DFT results

titanium aluminum nitride (TiAlN2) (I41/amd, no. 141)
functional: r2SCAN+rVV10 on rescaled r2SCAN geometries
formation energy: -1.63 eV/atom

orthorhombic Pca2₁ HfO2, -3% biaxial strain in the (001) plane of the film
functional: r²SCAN
remark: not checked against measurements
calculated band gap: 4.90 eV

amorphous 1:1:2 indium-gallium-zinc oxide, O atom (bonded to 1 In, 1 Ga and 1 Zn; 3.19 Å from the defect) at an O vacancy (charge +2; the missing O was bonded to 1 In and 2 Ga; nearest metals In at 2.2 Å, Ga at 3.0 Å, Ga at 3.0 Å, Zn at 3.1 Å and Ga at 3.4 Å)
functional: r²SCAN
remark: not checked against measurements; a learned potential made the glass; without the cell's charged background, about 0.2 eV higher per unit of positive charge; with the core hole its sign may differ
initial-state O 1s binding-energy shift (relative to its element's mean in the defect-free film): -0.19 eV
initial-state O 1s binding-energy shift (relative to the same atom without the defect): 0.33 eV

first-order saddle point along the gas-phase silylation pathway from YCl3 + SiH4 to Y(SiH3)Cl2 + HCl, singlet pathway
functional: ωB97X-D3(BJ)
Y-Cl distance (breaking bond): 2.70 Å
Y-Cl Mayer bond order (breaking bond): 0.46
H-Si distance (breaking bond): 2.22 Å
H-Si Mayer bond order (breaking bond): 0.16
Y-Si distance (forming bond): 2.91 Å
Y-Si Mayer bond order (forming bond): 0.72

Mo(CO)(NO) adsorbed on the Mo (111) facet
functional: rev-vdW-DF2
remark: some starts fell apart, so it may be short-lived
shortest bond from adsorbate Mo to surface Mo: 2.64 Å
shortest bond from adsorbate C to surface Mo: 2.22 Å
shortest bond from adsorbate O to surface Mo: 2.29 Å
shortest bond from adsorbate N to surface Mo: 2.04 Å
Mo-C bond length within the adsorbate: 1.98 Å
C-O bond length within the adsorbate: 1.27 Å

amorphous Al2O3 with 7.2 OH/nm², reaction O-[C4H12NSi]* + Mo(NtBu)2(NMe2)2 → O-Mo(NtBu)2(NMe2)* + [C4H12NSi]NMe2 (Mo(NtBu)2(NMe2)2 = bis(tert-butylimido)bis(dimethylamido)molybdenum) at a full inhibitor layer of bis(dimethylamino)dimethylsilane (bound by SiMe2(NMe2)2 + H* → SiC4H12N* + C2H7N; 1.8 per nm²), less one molecule per cell,, 10 Pa gas pressure, 1.11 nm² cell
functional: transition-state theory on optB88-vdW//r2SCAN+rVV10
remark: not checked against measurements; an unconfirmed saddle; crowded by its periodic images; one patch of a glass that a learned potential made; other bonds change too; the slab has a lower form; with estimated vibrations
log10 of the net rate per site in s⁻¹, ignoring competing reactions (150 °C): -12.2
log10 of the net rate per site in s⁻¹, ignoring competing reactions (250 °C): -9.4
log10 of the net rate per site in s⁻¹, ignoring competing reactions (350 °C): -9.1

H/Ni(100) with 25.0 H atoms nm⁻² adsorbed on the originally clean surface, removal of one surface atom as Ni(g), periodic surface cell, 0.96 nm² in area
functional: rev-vdW-DF2//r2SCAN+rVV10
remark: not checked against measurements; a rebuilt layer, which a real surface needn't reach; an upper bound; its electronic state is in doubt
removal energy (at the easiest site found, with any ligands taken from the surface): 5.37 eV

gas-phase dissociative electron attachment e⁻ + GeF4(NMe3) → GeF3(NMe3)⁻ (as loosely held pieces) + F
functional: B2GP-PLYP-D3(BJ)//ωB97X-D3(BJ)
remark: not checked against measurements
thermochemical threshold energy at 0 K: 2.30 eV